Calculated properties

Q: What does PBEsol give for Ag1 Al1 Cu1 Ti1 (P4mm) (remark: without LO-TO splitting)?
A: The highest optical phonon frequency at Γ is 310 cm⁻¹.